formula, symmetry, system, method, result
monoclinic Ta2ScLaO8, P2, -, HSE06, V/N 13 Å³/atom
SrSiO3, Pm-3m, "Ir substituting for Si, 25% Ir", mBJ, total spin magnetic moment of the cell 1 μB; maximum local spin moment 0.582 μB